First-principles data

With ωB97M-V/SMD//B3LYP-D4 with no outer waters, we obtain for [Fe(C3H2O4)2(H2O)2]²⁻ in aqueous solution (octahedral, quintet, ligand bound by 4 carboxyl O; ligand, in any protonation state: malonate) a lowest Wiberg bond order from Fe to the ligand's carboxyl O of 0.17, a highest Wiberg bond order from Fe to the ligand's carboxyl O of 0.21 and a Wiberg bond order from Fe to water of 0.12.